Crystal & System & Method & Remark & Free-surface segregation energy from a substitutional site in bulk Mo (negative if bound) (solute at its most stable site on either fracture surface) [eV] \\
\hline
Mg at the symmetric Σ7 [-111] tilt grain boundary on the (321) plane in bcc Mo & one solute per 0.93 nm² of boundary area & r2SCAN meta-GGA & not checked against measurements & -1.80 \\